Calculated properties

rev-vdW-DF2 gives GaMe3 adsorbed on bare tetragonal W2N(001), of the β-Mo2N type (coverage 0.68 per nm², intact) (remark: the surface is metastable, as it has a lower form; at best metastable, as a reacted form is lower in r2SCAN+rVV10) a shortest Ga-W bond length between adsorbate and surface of 2.84 Å.